First-principles data

crystal, space group, case, theory, result
CoCu2, I4/mmm, "(110) surface, t_film = 6.9 Å", DFT-r2SCAN, average DOS within approximately ±0.2 eV of the Fermi level 0.551 states/eV per atom; near-E_F spin polarization -58.16 %; highest spin magnetic moment among all atomic sites 1.979 μ_B
TaW3, Fm-3m, "(110) surface, t_film = 9.0 Å", DFT-PBEsol, average DOS within approximately ±0.2 eV of the Fermi level 0.728 states/eV per atom
Pt2CdZn, P4/mmm, "(110) surface, 8.2 Å film", DFT-PBEsol, average DOS within approximately ±0.2 eV of the Fermi level 0.359 states/eV per atom
CSi3, P3m1, -, DFT-PBE, average DOS within approximately ±0.2 eV of the Fermi level 0.216 states/eV per atom; ⟨v_F⟩ 4.898 10⁵ m/s
TiMoCoAu, P4mm, "(110) surface, t_film = 9.0 Å", DFT-PBE, average DOS within approximately ±0.2 eV of the Fermi level 1.216 states/eV per atom
Cu3Sn, P63/mmc, "(0001) surface, 6.4 Å film", DFT (LDA), average DOS within approximately ±0.2 eV of the Fermi level 0.402 states/eV per atom
ordered NiGe0.5Si0.5, Pmn21, "(100) surface, t_film = 8.4 Å", DFT (LDA), average DOS within approximately ±0.2 eV of the Fermi level 0.473 states/eV per atom
Ta2NbC3, Immm, "(001) surface, t_film = 4.7 Å", DFT-PBE, average DOS within approximately ±0.2 eV of the Fermi level 0.654 states/eV per atom